Simulation summary

We ran r2SCAN on Dy<sub>15</sub>SbO<sub>24</sub> in R3, rhombohedral and found that its self-trapping energy for holes is 1.10 eV and its ε<sub>STH</sub> − ε<sub>VBM</sub> is 2.24 eV.

We ran r2SCAN on LiTaWO<sub>6</sub> in R3, rhombohedral and found that its self-trapping energy for holes is 0.69 eV and its ε<sub>STH</sub> − ε<sub>VBM</sub> is 1.90 eV.

When HgBeF<sub>4</sub> in Pmn2<sub>1</sub>, orthorhombic is calculated with r2SCAN, the self-trapping energy for holes is 1.12 eV and the ε<sub>STH</sub> − ε<sub>VBM</sub> is 2.68 eV.

When scheelite-type KTcO4 in I41/a is calculated with r2SCAN+rVV10, the self-trapping energy for holes is 0.64 eV and the ε<sub>STH</sub> − ε<sub>VBM</sub> is 1.92 eV.